DFT results

formula  space group  case  functional  remark  result
hexagonal SrHOBr  P63mc  cell parameters taken from SrHOCl  GGA-PBEsol  doubtful  hole effective mass mh* harmonically averaged over directions 1.320 m_0
tetragonal CrZn3  I4/mmm  -  GGA-PBEsol  -  bulk elastic modulus 107 GPa